DFT results

HSEsol predicts that cubic GaNiTa in #216 has a calculated bandgap energy of 0.4 eV.
r²SCAN predicts that M'-TaGdO₄ has a calculated bandgap energy of 4.5 eV.
rVV10 predicts that monoclinic Nb₂PtS₄Se₂ in #12 has a wavenumber of the lowest-lying optical phonon at the Brillouin zone centre (negative if imaginary) of 61.38 cm⁻¹.
MVS predicts that Zr3In2 in R-3m (at 2 GPa) has an electronic DOS in a window of about ±0.2 eV centered on the Fermi energy of 0.834 states/eV per atom.